| crystal | symmetry | case | theory | result |
|---|---|---|---|---|
| Ge2As2Te5 | P-3m1 | Sn substituting for Ge, 1 in 8 | HSEsol | computed widest gap in the density of states around E_F 0.465 eV; computed ε(lowest unoccupied) − ε(highest occupied) 0.465 eV |
| Sr2AuGe3 | Fmmm | Ga substituting for Ge (site 2 of 2), 1 in 12 | r2SCAN+SOC | D(E) averaged from about 0.4 eV below to about 0.4 eV above E_F 0.258 states/eV per atom |